formula, symmetry, case, functional, remark, result
YS2, P21/c, "(001) facet, 15.4 Å film", r2SCAN, -, electron affinity 3.96 eV
Ru2GeSn, P4/mmm, "(110) facet, 6.5 Å film", HSE06, -, DOS near E_F (about ±0.2 eV) 0.434 states/eV per atom
SnFrBr3, Pm-3m, "neutral native Fr interstitial, 35-atom cell, from the pure elements", PBEsol, doubtful, formation energy E_f -0.12 eV
HfZr2TiS6O2, C2, -, CAM-B3LYP, doubtful: it includes the strain energy of another functional's geometry, ΔE_mix vs. C222 HfZr2TiO8 and C222 HfZr2TiS8 209.3 meV/atom
TaPd3, -, "(10-10) film, about 14 Å thick ({10-10} on the underlying hexagonal axes), with Pt for the outermost Pd", WC, -, DOS near E_F (about ±0.2 eV) 0.574 states/eV per atom
PdNi3Ge4, Cc, -, MACE-MPA-0 (machine-learned potential), -, transverse sound velocity v_t of the polycrystalline aggregate 2.376 km/s; θ_D^el 325.5 K
rutile VO2, P42/mnm, "(101) facet, 9.5 Å film", PBEsol, -, DOS near E_F (about ±0.2 eV) 0.371 states/eV per atom; spin polarisation of the electronic states near the Fermi level 88.41 %; largest single-site spin moment (m_max) 1.124 μB
SnRaLi2Se4, I-42m, "(100) facet, 10.7 Å film", HSE06, -, mean NN distance 2.644 angstrom; slab thickness d between the centres of the outermost atoms 10.16 angstrom; shortest interatomic distance 2.504 angstrom
Al3Ni5, Cmmm, -, PBEsol+DMFT, -, largest screened d-shell local moment in the paramagnetic phase 0.075 μB; largest instantaneous d-shell magnetic moment 0.989 μB; m*/m_band 1.294
Zn4Cd2S3Se3, Pm, "I dopant on a Se site (site 2 of 3), 1 in 6", LDA, -, calculated largest spacing between adjacent energy levels near the Fermi level 0.630 eV; calculated HOMO-LUMO gap 0.000 eV
VNi2PO7, Cm, "Cr dopant on a Ni site, 1 in 6", DD-r2SCANH, -, calculated largest spacing between adjacent energy levels near the Fermi level 2.268 eV; calculated HOMO-LUMO gap 2.268 eV; net magnetic moment of the simulation cell (spin only) 14 μB; largest single-site spin moment (m_max) 2.555 μB
InSr2SbO6, P21/c, "neutral Sr on the Sb site, 40-atom cell", r2SCAN, -, average outward movement of the atoms coordinating the defect site 0.256 angstrom; max. displacement of host atoms 0.360 angstrom